DFT results

formula  space group  functional  result
tin molybdenum oxide (Sn2MoO7)  P1, #1  r2SCAN+rVV10  calculated VBM–CBM gap 1.81 eV
TeSe2  P-3m1, #164  r2SCAN+rVV10  atomic volume 27.4 A^3/atom